Simulation summary

rev-vdW-DF2 run on adsorbed COOH on Ni/Si-terminated NiSi(111) finished: nearest surface Si distance from adsorbate O = 1.80 Å, nearest surface Si distance from adsorbate C = 1.93 Å, longest O-C bond length in the adsorbate = 1.32 Å, O–H bond distance in the adsorbate = 0.98 Å
r2SCAN+rVV10 run on iPrOH adsorbed on bare CoSi2(111), ending in a Si-Co-Si trilayer, not dissociated, surface concentration 0.91E14 cm-2 finished: minimum O-Si distance between adsorbate O and surface Si = 1.86 Å, largest Δd(C-O) on adsorption = 0.070 Å, largest C-C bond length change upon adsorption = -0.014 Å, largest Δd(O-H) on adsorption = 0.012 Å